Compound, Symmetry, System, Functional, Remark, Result
Ti3Ir2NiGa2Si, Amm2, -, DFT (LDA), -, volume 14 Å³/atom
Li3AcP2, P-3m1, -, DFT (r2SCAN), -, volume 19 Å³/atom
LaIr2Zn2B, P4/mmm, "neutral La vacancy (VLa), 24-atom cell, from the pure elements", r2SCAN-L, doubtful: it includes the strain energy of another functional's geometry, defect formation energy 3.4 eV
FrZnBi, -, "thin (11-20)-oriented layer, about 9 Å thick, with As for the outermost Bi", BEEF-vdW, -, ionization energy 3.5 eV